Computed values

Task: estimate the r2SCAN+rVV10 result for a shorted capacitor of polar (Pca21) Hf0.5Zr0.5O2 (001) between W(110) electrodes (8 cation planes thick, ordered alloy, bcc W strained to fit the film, abrupt single-domain model, polarization counted from cubic fluorite, polarized from bottom to top, with one added H atom between cation planes 7 and 8 from the bottom, one per 79 Å², neutral cell, planes counted from the interface that the polarization points away from) (remark: not checked against measurements).
Answer: layer-averaged cation Bader charge (cation layer 1) 2.44 e, layer-averaged cation Bader charge (cation layer 2) 2.67 e, layer-averaged cation Bader charge (cation layer 3) 2.67 e, layer-averaged cation Bader charge (cation layer 4) 2.67 e, layer-averaged cation Bader charge (cation layer 5) 2.67 e and layer-averaged cation Bader charge (cation layer 6) 2.67 e